First-principles data

compound & symmetry & theory & result & experimental value \\
\hline
LaNiO & R-3m & r²SCAN & D$_{calc}$ 6.72 g/cm3; signed distance to the hull of all other phases (positive above) 149 meV per atom; energy of cohesion 5.82 eV atom⁻¹ & - \\
ScNbMoC$_3$ & P3m1 & GGA-PBEsol & D$_{calc}$ 6.82 g/cm3; electronic density of states at the Fermi level N(E$_F$) 0.32 per eV per atom & - \\
Mo$_6$OsGe & Pm$\bar{3}$ & r²SCAN & D$_{calc}$ 11.43 g/cm3; energy of cohesion 5.77 eV atom⁻¹; electronic density of states at the Fermi level N(E$_F$) 0.974 per eV per atom & - \\
Cs$_3$(P$_2$O$_2$F$_{10}$)(PF$_6$) & P$\bar{1}$ & r2SCAN+rVV10 & D$_{calc}$ 3.80 g/cm3; signed distance to the hull of all other phases (positive above) 67 meV per atom; energy of cohesion 4.22 eV atom⁻¹ & - \\
ZnSc6S4 & Cmcm & r²SCAN & D$_{calc}$ 3.71 g/cm3; signed distance to the hull of all other phases (positive above) -9 meV per atom; energy of cohesion 5.04 eV atom⁻¹; electronic density of states at the Fermi level N(E$_F$) 0.59 per eV per atom & - \\
InAlP2 & Pmn21 & r²SCAN & D$_{calc}$ 3.68 g/cm3; signed distance to the hull of all other phases (positive above) 9 meV per atom; energy of cohesion 3.74 eV atom⁻¹ & - \\
Tl$_2$SrSb$_4$Si$_4$O$_{20}$ & Pc & r2SCAN+rVV10 & D$_{calc}$ 5.32 g/cm3; signed distance to the hull of all other phases (positive above) 36 meV per atom & - \\
Gd$_3$ZnO & Pm$\bar{3}$m & r²SCAN & D$_{calc}$ 8.34 g/cm3; signed distance to the hull of all other phases (positive above) 75 meV per atom; electronic density of states at the Fermi level N(E$_F$) 0.53 per eV per atom & - \\
K$_4$TeO$_5$ & P$\bar{1}$ & r²SCAN & D$_{calc}$ 3.63 g/cm3; signed distance to the hull of all other phases (positive above) 5 meV per atom; energy of cohesion 3.58 eV atom⁻¹ & - \\
MgSc$_5$O$_8$ & R$\bar{3}$m & r²SCAN & D$_{calc}$ 3.70 g/cm3; signed distance to the hull of all other phases (positive above) 111 meV per atom; energy of cohesion 6.73 eV atom⁻¹; electronic density of states at the Fermi level N(E$_F$) 0.34 per eV per atom & - \\
ThZr3O8 & P-42m & r²SCAN & D$_{calc}$ 7.13 g/cm3; signed distance to the hull of all other phases (positive above) 74 meV per atom; energy of cohesion 7.59 eV atom⁻¹ & - \\
Mg$_2$HgTe$_3$ & P3m1 & r2SCAN+rVV10 & D$_{calc}$ 5.17 g/cm3; signed distance to the hull of all other phases (positive above) 9 meV per atom; energy of cohesion 2.71 eV atom⁻¹ & - \\
Tb$_4$MgAs$_4$Te & I$\bar{4}$ & r²SCAN & D$_{calc}$ 7.16 g/cm3; signed distance to the hull of all other phases (positive above) 52 meV per atom; electronic density of states at the Fermi level N(E$_F$) 0.05 per eV per atom & - \\
Ba$_7$Cl$_2$F$_{12}$ & P$\bar{6}$ & r²SCAN & D$_{calc}$ 5.13 g/cm3; signed distance to the hull of all other phases (positive above) 2 meV per atom; energy of cohesion 5.33 eV atom⁻¹ & - \\
ZnAl$_3$SiN$_5$ & Cm & r²SCAN & D$_{calc}$ 3.91 g/cm3; signed distance to the hull of all other phases (positive above) 69 meV per atom; energy of cohesion 5.38 eV atom⁻¹ & - \\
YZrPd$_6$ & P4/mmm & r²SCAN & D$_{calc}$ 10.27 g/cm3; signed distance to the hull of all other phases (positive above) -5 meV per atom; energy of cohesion 5.18 eV atom⁻¹; electronic density of states at the Fermi level N(E$_F$) 0.19 per eV per atom & - \\
Cu$_3$GeS$_4$ & P$\bar{4}$3m & r2SCAN+rVV10 & D$_{calc}$ 4.05 g/cm3; signed distance to the hull of all other phases (positive above) 258 meV per atom; energy of cohesion 3.77 eV atom⁻¹; electronic density of states at the Fermi level N(E$_F$) 0.69 per eV per atom & - \\
ZrNbB2S & P3m1 & r²SCAN & D$_{calc}$ 6.34 g/cm3; energy of cohesion 6.59 eV atom⁻¹; electronic density of states at the Fermi level N(E$_F$) 0.356 per eV per atom & - \\
tetragonal BiOI & P4/nmm & r2SCAN+rVV10 & D$_{calc}$ 7.94 g/cm3; signed distance to the hull of all other phases (positive above) -45 meV per atom; energy of cohesion 3.38 eV atom⁻¹ & density 7.922 g/cm³ (tetragonal, 298 K) \\
HgSi32C32 & P-3m1 & r²SCAN & D$_{calc}$ 3.59 g/cm3; signed distance to the hull of all other phases (positive above) 37 meV per atom; energy of cohesion 6.31 eV atom⁻¹ & - \\
Ag$_2$In$_2$TeS$_3$ & C2 & r2SCAN+rVV10 & D$_{calc}$ 5.29 g/cm3; signed distance to the hull of all other phases (positive above) 43 meV per atom; energy of cohesion 3.40 eV atom⁻¹ & - \\
Mg3CdZn2Te6 & Cm & r2SCAN+rVV10 & D$_{calc}$ 4.71 g/cm3; signed distance to the hull of all other phases (positive above) 16 meV per atom; energy of cohesion 2.86 eV atom⁻¹ & - \\
rutile NbO$_2$ & - & r²SCAN & D$_{calc}$ 5.87 g/cm3; signed distance to the hull of all other phases (positive above) 50 meV per atom; energy of cohesion 6.76 eV atom⁻¹; electronic density of states at the Fermi level N(E$_F$) 0.48 per eV per atom & density 5.9 g/cm³ (rutile type); NbO2 (tetragonal, I41/a): cohesive energy 6.9272 eV per atom (0 K) \\
BiFeO$_3$ & Pna2$_1$ & r2SCAN+U & D$_{calc}$ 7.66 g/cm3; signed distance to the hull of all other phases (positive above) 8 meV per atom & BiFeO3 (R3c): density 8.4 g/cm³ \\